Calculated properties

formula, space group, case, measured, method, remark, formation energy per atom [eV atom⁻¹]
cubic Cu1 Sr1, Pm-3m, -, -, HSE06, -, 0.06
K3NbO2SeS, Cmm2, -, -, PBEsol, -, -1.73
NbMo3C4, Fmm2, -, -, rMS-RPBEl, doubtful: it includes the strain energy of another functional's geometry, -0.14
Sc3CoCu2Al3, P-62m, -, -, TPSS, doubtful: it includes the strain energy of another functional's geometry, -0.44
TiNi6Pb, P4/mmm, -, -, rMS-RPBEl, -, -0.17
rhombohedral Be2 Hg1 Mg1 Te4, R3m, -, -, r²SCAN, -, -0.46
Se1 Zn1, -, started as zinc blende, formation enthalpy -163 kJ/mol (298 K), rSCAN, doubtful: it includes the strain energy of another functional's geometry, -0.85
TaTiSi, P4/nmm, -, -, r2SCAN+rVV10, doubtful: it includes the strain energy of another functional's geometry, -0.54
trigonal Al3 Ni2 Ru1, P-3m1, -, -, r2SCAN+rVV10, -, -0.68
tetragonal Au2 F12 Mg1, P-4m2, -, -, SevenNet-l3i5+D3(BJ) (machine-learned potential), doubtful: it relaxed to a cell whose proportions differ from the given one's by over 8%, -1.28
rhombohedral Co1 Mo1 W2, R-3m, -, -, r²SCAN, -, 0.44
tetragonal Cu1 In5, P4/mmm, -, -, optB88-vdW, doubtful: it includes the strain energy of another functional's geometry, 0.06